Calculated properties

a-InGaZnO₄ (cooling rate 270 K/ps), O atom (bonded to 2 In and 1 Zn; 2.78 Å from the defect) at an O vacancy holding one H (charge +1; as H on metal; the missing O was bonded to 1 In, 1 Ga and 2 Zn; nearest metals Ga at 1.9 Å, In at 2.2 Å, Zn at 2.3 Å, Zn at 2.5 Å and Zn at 3.6 Å)
functional: LAK on r2SCAN geometries
remark: such values missed their lab check; a learned potential made the glass; includes a lasting rearrangement of the glass
quadrupole coupling C_Q of ¹⁷O: 4.84 MHz